solid Sc(C5Me5)(C4H14NSi2)2 (C4H14NSi2 has SMILES C[SiH](C)[N-][SiH](C)C), type: molecular crystal, space group: P$\bar{1}$, Z (primitive): 2, model: ordered (actual crystal disordered)
functional: rev-vdW-DF2
mean bond length ⟨d(Sc–N)⟩: 2.085 Å
mean bond length ⟨d(Sc–C)⟩: 2.472 Å
shortest C···H contact between neighbouring molecules: 2.71 Å
shortest Si···H contact between neighbouring molecules: 3.14 Å
shortest H···H contact between neighboring molecules: 2.20 Å